Calculated properties

Calculations on C₂₆H₁₀F₂N₄S₂ (space group P1̄, triclinic) with optB86b-vdW yield a calculated band-gap energy of 0.4 eV.
With PET-OMat-S (machine-learned potential), we obtain for Hf₃VFe₈ (space group R3m, rhombohedral) a shear modulus (VRH average) of 68.45 GPa, a VRH Young's modulus of 174.4 GPa, a C11 of 225.6 GPa, a C12 of 85.52 GPa, a C13 of 74.12 GPa and a C33 of 236.4 GPa.
Calculations on MgSnO3 (space group R32) with PBEsol yield a CBM effective mass of 0.26 m_e.
With SevenNet-l3i5 (machine-learned potential), we obtain for Ca2HfBiO6 (space group P21/c) a ΘD (elastic) of 434.8 K.
Calculations on Ge₇C (space group Pmm2, orthorhombic) (+3% biaxial strain in the (010) plane) with r2SCAN yield a unit cell dimension a of 3.930 Å, a b-axis length of 7.594 Å, a unit cell dimension c of 5.559 Å, a ρ of 5.210 g/cm3, a mean nearest-neighbour distance of 2.259 Å and a shortest Ge–X distance (X in the first shell) of 2.036 Å.
With r2SCAN, we obtain for Ti₅Ru₆Al (space group Immm, orthorhombic) a bulk modulus B0 of 230 GPa.
Calculations on BaAg₂ZnSn (space group Imm2, orthorhombic) with PET-MAD-S 1.6 (machine-learned potential) yield a bulk modulus B0 of 46 GPa.
Calculations on V4Mn3 (space group R-3m) with MACE-MPA-0 (machine-learned potential) yield a C44 of 110.2 GPa, a Poisson's ratio νH in the Hill approximation of 0.314, a polycrystalline longitudinal elastic wave velocity vl of 6.702 km s⁻¹, a transverse acoustic velocity vT in polycrystalline form of 3.492 km s⁻¹ and a ΘD (elastic) of 505.9 K.
With PBEsol, we obtain for YNaO₂ (space group P6₃/mmc, hexagonal) an enthalpy of formation of -2.7 eV/atom.
Calculations on Li₂TeCl₆ (space group P3̄1m, trigonal) (P-31m order with 67% unlike pairs) with PBEsol+D3 yield a calculated band-gap energy of 2.7 eV.
With PBEsol, we obtain for Ta₃Ti₄ (space group I4/mmm, tetragonal) a ρ of 10.34 g/cm3, a mean nearest-neighbour distance of 2.787 Å, a unit cell dimension a of 3.252 Å, a unit cell dimension c of 22.32 Å and an average distance from the Ti site to its 8 nearest neighbors of 2.801 Å.
With LC-ωPBE, we obtain for Pb₆Cd₄Se₄TeS₅ (space group Pm, monoclinic) (-4.5% uniaxial strain along [100], other dimensions held) a calculated band-gap energy of 4.4 eV.